{"formula": "BTaC2", "sg": "P63mc", "xc": "DFT-PBEsol", "calculated bandgap [eV]": 0.0}
{"formula": "Sb2Se2Te", "case": "atomically thin sheet, +2.25% in-plane biaxial strain", "xc": "revPBE+SOC", "calculated bandgap [eV]": 0.4}
{"formula": "orthorhombic FeMg3B8", "sg": "No. 65", "case": "+1% biaxial strain parallel to (001)", "xc": "DFT-r2SCAN", "calculated bandgap [eV]": 0.0}
{"formula": "orthorhombic Al6CuNi5", "sg": "No. 65", "case": "+1.2% shear deformation between [001] and [100]", "xc": "DFT-PBEsol", "calculated bandgap [eV]": 0.0}
{"formula": "cubic boron nitride", "sg": "No. 216", "case": "-1.5% axial strain in the [111] direction", "measured": "unstrained BN (zincblende, F-43m): band gap 6.4 eV (300 K)", "xc": "DFT-HSE06", "calculated bandgap [eV]": 5.9}
{"formula": "NaCl-type lanthanum arsenide", "case": "ε_biax = -3% in the (001) plane, all other strains zero", "xc": "DFT-r2SCAN", "calculated bandgap [eV]": 0.0}
{"formula": "orthorhombic ordered Mg0.75Hg0.25O", "sg": "No. 65", "xc": "HSE06@PBE", "calculated bandgap [eV]": 2.1}
{"formula": "orthorhombic Nb2FeAlBa4O12", "sg": "No. 38", "case": "+1.5% axial strain in the [010] direction", "xc": "DFT-HSE06", "calculated bandgap [eV]": 1.9}
{"formula": "orthorhombic tungsten(VI) oxide", "sg": "No. 63", "measured": "WO3 (P21/c): band gap 2.7 eV (indirect)", "xc": "mBJ", "calculated bandgap [eV]": 2.5}
{"formula": "tetragonal sodium niobium oxide", "sg": "No. 127", "case": "+1% biaxial strain parallel to (110)", "measured": "unstrained NaNbO3 (Pbcm): band gap 3.4 eV (photoconductivity)", "xc": "HSE06@PBE", "calculated bandgap [eV]": 3.5}
{"formula": "orthorhombic lead(II) sulfide", "sg": "No. 63", "measured": "PbS (phase not stated): band gap 0.41 eV (direct, bulk)", "xc": "vdW-DF2", "calculated bandgap [eV]": 1.2}
{"formula": "Sc2BiO4I", "sg": "P4/mmm", "xc": "GW (G0W0 from PBEsol)", "calculated bandgap [eV]": 3.8}